Within HSE06, SrTaF7 [P21/m] is found to have a calculated band gap of 7.97 eV.